DFT results

[r²SCAN] Ta6Mo5Pt (space group Immm): density = 14.68 g/cm3, energy above the convex hull of competing phases = -28 meV/atom, cohesive energy Ec = 7.11 eV atom⁻¹, DOS at the Fermi level = 0.45 per eV per atom
[r2SCAN+rVV10] tetragonal Ga2SiTe (space group I-42d, tetragonal), P_i center: volume change on inserting one P atom = 20.3 Å^3, ΔM_tot of the cell on adding one P atom = 1 Bohr magnetons